Computed values

| Compound | Symmetry | Method | Remark | Largest atomic moment [μB] | Magnetisation [T] | Size of the spin polarisation at Fermi level [%] |
|---|---|---|---|---|---|---|
| Ba2As | I4/mmm | r2SCAN+rVV10 | the magnetic order is undecided | 0.04 | 0.01 | 2 |